DFT results

[r2SCAN] Ti2Mn2RhIrGe2 (P-4m2, tetragonal): per-atom electron population of the occupied Ti(3d) states = 2.9, barycentre of the filled part of the Ti 3d band referenced to the valence band edge E_v = -2.93 eV, per-atom electron population of the occupied Mn(3d) states = 6.1, barycentre of the filled part of the Mn 3d band referenced to the valence band edge E_v = -1.55 eV, per-atom electron population of the occupied Rh(4d) states = 8.3, barycentre of the filled part of the Rh 4d band referenced to the valence band edge E_v = -4.00 eV
[r2SCAN] La2FeC4 (Ibam): per-atom electron population of the occupied C(2p) states = 3.1, normalized first moment of the occupied C 2p projected density of states about E_F = -4.50 eV
[r2SCAN+rVV10] ordered Rb2Sn0.5Si0.5S3 (Cm, monoclinic): energy spacing of the two uppermost valence bands = 0.00 eV
[r2SCAN+rVV10] Fr2Cd2S3 (francium cadmium sulfide) (C2/m, monoclinic): per-atom electron population of the occupied Cd(4d) states = 10, barycentre of the filled part of the Cd 4d band referenced to the valence band edge E_v = -7.94 eV, per-atom electron population of the occupied S(3p) states = 5.3, barycentre of the filled part of the S 3p band referenced to the valence band edge E_v = -1.65 eV